Calculated properties

hexagonal PaPt3(0001) (P63/mmc, #194); r2SCAN; energy of hydrogen adsorption with the regularized-restored SCAN (r²SCAN) functional -0.28 eV; energy of sulfur adsorption with the regularized-restored SCAN (r²SCAN) functional -1.56 eV; E_ads(H) − E_ads(S) (r2SCAN) 1.28 eV